Within scalar-relativistic r2SCAN, an isolated pair of neutral K and Rh atoms (lowest electronic state found, positive if the Rh end is positive) is found to have an electric dipole moment at an internuclear distance of 2 Å of -3.74 D and an electric dipole moment at an internuclear distance of 2.2 Å of -6.17 D. C_Ni in NiSi(010) (Ni/Si-terminated, site depth 1.6 Å) (axes b < a < c, C relaxes off the site) was studied in r2SCAN+rVV10 on rescaled rev-vdW-DF2 geometries (remark: the same calculation in rev-vdW-DF2 missed its lab check on pure metals), where its substitution energy E_sub with μ_C = E(CH4) − 2 E(H2) in the gas phase and μ_Ni from FM bulk Ni equals 3.46 eV and its segregation energy E_seg with respect to the same type of site at a depth of 5.0 Å (negative if this site is favoured) equals -1.26 eV. Within ωB97X-D3(BJ), gaseous Mo(CO)2(NH3) (name: amminedicarbonylmolybdenum) (remark: a ground state's spin is unsure) is found to have a ZPE correction of 1.503 eV. Within ωB97X-D3(BJ), gaseous TaCl(OEt)⁺ (triplet, cation of: chloro(ethoxo)tantalum) (remark: a ground state's spin is unsure) is found to have a ZPE correction of 1.958 eV. the hydrolytic cleavage by H3O⁺(aq) of the Si–O bond in Si(NH2)2(OH)-OSiH3 (a molecular model of SiO_xN_y) (3 further explicit waters, etchant at 1 mol/L, associative path) was studied in DLPNO-CCSD(T)/CBS//B3LYP-D4 plus ωB97M-V/SMD solvation (remark: this method missed its lab check), where its free energy ΔG at 25 °C of transition state 4 (formation of the Si-O bond) relative to the free reactants equals -28.1 kJ/mol, its relative Gibbs energy of intermediate 4 (adduct, 25 °C, separated reactants taken as zero) equals -39.5 kJ/mol, its Gibbs energy at 25 °C of transition state 5 (3 hydrogen transfers) with respect to the infinitely separated reactants equals -5.4 kJ/mol, its free energy of intermediate 5 (adduct) at 25 °C with respect to the separated reactants equals -16.2 kJ/mol, its Gibbs free energy of TS6 (Si-O bond cleavage) relative to the separated reactants at 25 °C equals -10.8 kJ/mol and its Gibbs energy ΔG of the post-reactive complex relative to the reactants at infinite separation (25 °C) equals -59.8 kJ/mol. an As dangling bond (backed by one As, one Ga and one In) with added H near the interface of Al2O3 on As-terminated In0.5Ga0.5As(001) (0.9 Å into the In0.5Ga0.5As from interface 1, the upper As-terminated (001) face of In0.5Ga0.5As against Al2O3) was studied in r2SCAN (remark: one site in one model; one charge is only metastable; a lower structure may be missing; the defect moves or rebonds away from this site; the same calculation in HSE06 missed its lab check), where its thermodynamic charge-state transition energy (0/-1) from the valence band top of In0.5Ga0.5As equals 0.84 eV. Within r2SCAN, the point defect V_Al in cubic RhAl (Pm-3m, cubic) is found to have an Ω_rel (supercell size: 108 sites) of -6.2 Å³. A C atom (bonded to O and 2 C; one of 2 alike) of intact adsorbed acetylacetone (enol) on fluorinated monoclinic HfO2(-111), with 18.3 F per nm² (coverage 0.76 per nm²) was studied in r2SCAN+rVV10 (remark: the surface is metastable, as it has a lower form; a bond of the surface opens), where its interatomic distance between bonded C and O atoms equals 1.29 angstrom, its minimum bond distance r_min(C–C) equals 1.39 angstrom, its max. C-C bond distance equals 1.49 angstrom and its z − z(top heavy atom of the adsorbate-free surface) equals 1.9 angstrom.